DFT results

compound & symmetry & system & functional & remark & result & measured \\
\hline
C3 Ge2 Si5 & I$\bar{4}$m2 & - & GFN1-xTB (tight binding) & - & G$_{Hill}$ 76.67 GPa; isotropic Young's modulus in the Voigt–Reuss–Hill (VRH) scheme 195.3 GPa; elastic stiffness coefficient c$_{11}$ 274.8 GPa; elastic stiffness coefficient c$_{12}$ 57.57 GPa; elastic stiffness coefficient c$_{13}$ 102.2 GPa & - \\
ZrO2 & P42/nmc & -2% uniaxial strain along [001] & hybrid DFT (HSE06) & - & computed bandgap energy 5.53 eV & unstrained ZrO2 (tetragonal, P42/nmc): band gap = 5.8 eV \\
PdCu6Zn & P4/mmm & - & MACE-MPA-0 (machine-learned potential) & - & atomic volume 12.7 Å³/atom & - \\
Ba1 Co1 P2 Rh1 & I$\bar{4}$m2 & - & DFT (LDA) & - & atomic volume 17.8 Å³/atom & - \\
Ag1 Ti1 Zr2 & P4$_{2}$/mmc & - & PET-MAD-S 1.6 (machine-learned potential) & - & G$_{Hill}$ 39.81 GPa; isotropic Young's modulus in the Voigt–Reuss–Hill (VRH) scheme 105.7 GPa; elastic stiffness coefficient c$_{11}$ 177.8 GPa; elastic stiffness coefficient c$_{12}$ 62.06 GPa; elastic stiffness coefficient c$_{13}$ 66.35 GPa; elastic stiffness coefficient c$_{33}$ 172.4 GPa & - \\
Ta2WO8 & Cm & +1.5% biaxial strain in the (001) plane & DFT-PBEsol & - & atomic volume 14.1 Å³/atom & - \\
titanium(III) nitride (TiN) & P$\bar{6}$m2 & using the MoN cell parameters & hybrid DFT (HSE06) & without LO-TO splitting & highest Γ-point phonon frequency 469 cm⁻¹ & - \\
TiCo2Al2 & I4/mmm & at 4 GPa & optB86b-vdW & - & electronic DOS in a window of about ±0.2 eV centered on the Fermi energy 0.916 states/eV per atom; spin polarisation in the vicinity of the Fermi level -24.40 %; highest spin moment of any atom 1.234 μB & - \\
Br1 Cl2 H1 Rb4 & P2/m & using the Cs$_{4}$HCl$_{2}$Br cell parameters & DFT-PBEsol & - & mean high-frequency relative permittivity 2.402; mean long-wavelength refractive index 1.550 & - \\
Al1 B2 N3 & Cm & [100] axis strained uniaxially by -3% & r2SCAN+rVV10 & - & computed direct gap E$_{g}$,dir 3.936 eV & - \\
Sr4S3Se & Pm-3m & - & DFT (LDA) & - & K$_{0}$ 56 GPa & - \\
Al4 As1 Sb3 & P3m1 & - & GW (G0W0 from PBE) & - & computed bandgap energy 0.98 eV & - \\